LiRhS2 (No. 164) | HSE | calculated band gap: 1.9 eV
strontium fluoride (SrF2) (No. 62) | HSE | calculated band gap: 9.4 eV
Cu2MgTe2 (P-3m1) | HSE | calculated band gap: 1.0 eV
Ac2MgO4 (No. 139) | r²SCAN | calculated band gap: 3.0 eV
NbRbS3 (No. 36) | G0W0 with spin-orbit coupling | calculated band gap: 1.6 eV
C2N4Th (No. 123) | HSE | calculated band gap: 1.8 eV
Bi2ClInSe4 (No. 160) | HSE | calculated band gap: 1.5 eV
Cl11Ge4Li3 (No. 5) | HSE | calculated band gap: 3.2 eV
SrTiCl6 (P-1) | r2SCAN+rVV10 | calculated band gap: 2.5 eV
Cu2GaTi (No. 225) | r2SCAN+rVV10 | calculated band gap: 0.0 eV
CaBe2Cl6 (Cm) | HSE | calculated band gap: 6.3 eV
AuO8S2Tl (No. 12) | DD-r2SCANH with spin-orbit coupling | calculated band gap: 3.2 eV
Ba3CaO12Ti4 (No. 107) | HSE | calculated band gap: 3.5 eV
Ca2GeLaN (No. 123) | r²SCAN | calculated band gap: 0.0 eV
Ba(BH4)Br (R3m) | HSE | calculated band gap: 6.3 eV
Sc2Ni12P7 (P-6) | r²SCAN | calculated band gap: 0.0 eV
NaPS2 (C2/c) | r²SCAN | calculated band gap: 1.7 eV
AlBa2LiS4 (No. 11) | HSE | calculated band gap: 3.2 eV
scandium pyrogermanate (Sc2Ge2O7) (No. 92) | HSE | calculated band gap: 5.9 eV
PPtSc (No. 62) | r²SCAN | calculated band gap: 0.0 eV
Al3NbO12V2 (No. 12) | HSE | calculated band gap: 4.0 eV
Cu3KSe2 (No. 164) | HSE | calculated band gap: 2.1 eV
gold(I) chloride (AuCl) (No. 141) | HSE06 with spin-orbit coupling | calculated band gap: 1.8 eV
AgAuHgS2 (No. 15) | r2SCAN+rVV10 | calculated band gap: 0.7 eV
silver telluride (Ag2Te) (No. 57) | HSE | calculated band gap: 1.3 eV [experiment: Ag2Te (P21/c): band gap = 0.01 eV]
GeLiY (No. 62) | HSE | calculated band gap: 0.0 eV
Br2CdCsI (No. 123) | HSE | calculated band gap: 1.3 eV
FIO3Pb (No. 6) | r²SCAN | calculated band gap: 4.0 eV
CaIn2Te (No. 139) | r2SCAN+rVV10 | calculated band gap: 0.0 eV
HfSeS (R3m) | DD-RSH-CAM with spin-orbit coupling | calculated band gap: 1.0 eV
ClLi3Se (No. 160) | HSE | calculated band gap: 4.3 eV
BeNNa (No. 187) | r2SCAN+rVV10 | calculated band gap: 1.4 eV